First-principles data

bare Ru(0001), reaction HfI4 → HfI3* + I* at a full inhibitor layer of butylphosphonic acid (bound by BuPO3H2 → PC4H10O3* + ½ H2; 5.7 per nm²), 1.57 nm² cell, gas at 10 Pa by transition-state theory on rev-vdW-DF2//r²SCAN+rVV10 (remark: not checked against measurements; from a constrained structure, not a true saddle; the final products' energy is unknown; the inhibitors move aside, over an unknown barrier; the reference layer relaxed to a lower form; with estimated vibrations) => log10 of net reaction events per site per second at 150 °C, disregarding competing reactions -77.3, log10 of net reaction events per site per second at 250 °C, disregarding competing reactions -62.9, log10 of net reaction events per site per second at 350 °C, disregarding competing reactions -53.0
β-Si3N4(0001) with 6.0 OH and 6.0 NH per nm², reaction O-H* + Ru(EtCp)2 → O-Ru(EtCp)* + EtCpH (Ru(EtCp)2 = bis(ethylcyclopentadienyl)ruthenium) at a full inhibitor layer of bis(dimethylamino)dimethylsilane (bound by SiMe2(NMe2)2 + H* → SiC4H12N* + C2H7N; 2.0 per nm²), 1.50 nm² cell, gas at 10 Pa by transition-state theory on HSE06-D3(BJ)//r²SCAN+rVV10 (remark: not checked against measurements; from a constrained structure, not a true saddle; the final products' energy is unknown; the slab has a lower form; with estimated vibrations) => log10 of net reaction events per site per second at 150 °C, disregarding competing reactions -46.9, log10 of net reaction events per site per second at 250 °C, disregarding competing reactions -38.2, log10 of net reaction events per site per second at 350 °C, disregarding competing reactions -32.2
amorphous WO₃ with an OH density of 4.1 nm⁻², as a model of native W oxide, reaction [C4H12NSi]H* + Ru(EtCp)2 → [C4H12NSi]Ru(EtCp)* + EtCpH (Ru(EtCp)2 = bis(ethylcyclopentadienyl)ruthenium) at a full inhibitor layer of bis(dimethylamino)dimethylsilane (bound by SiMe2(NMe2)2 + 2 H* → SiC4H13N* + C2H7N; 2.0 per nm²), 1.46 nm² supercell, gas pressure 10 Pa by transition-state theory on HSE06-D3(BJ)//r²SCAN+rVV10 (remark: not checked against measurements; a structure isn't fully relaxed; from a constrained structure, not a true saddle; one patch of a glass that a learned potential made; the final products' energy is unknown; with estimated vibrations) => log10 of net reaction events per site per second at 150 °C, disregarding competing reactions -52.2, log10 of net reaction events per site per second at 250 °C, disregarding competing reactions -42.4, log10 of net reaction events per site per second at 350 °C, disregarding competing reactions -35.8
a-Al₂O₃ with a surface OH coverage of 7.2 per nm², reaction O-H* + MoO2Cl2 → O-MoO2Cl* + HCl at a full inhibitor layer of HCOOH (bound by HCOOH + OH* → CHO2* + H2O; 4.5 per nm²), 1.11 nm² supercell, gas pressure 10 Pa by transition-state theory on optB88-vdW//r²SCAN+rVV10 (remark: not checked against measurements; an unconfirmed saddle; one patch of a glass that a learned potential made; the slab has a lower form; with estimated vibrations) => log10 of net reaction events per site per second at 250 °C, disregarding competing reactions -7.9, log10 of net reaction events per site per second at 400 °C, disregarding competing reactions -6.3, log10 of net reaction events per site per second at 550 °C, disregarding competing reactions -5.3